[DFT (PBE)] Ba2ZnAsBi (Ima2): cell volume per atom = 35 A^3/atom